Simulation summary

Crystal; Space group; Method; Remark; LiF–LiCl mixing energy (Fm-3m endmembers as reference) [meV atom⁻¹]
Li4ClF3; Pm-3m; PET-OMAD-S (machine-learned potential); doubtful: the cell and its end members may not have kept one structure; 159.8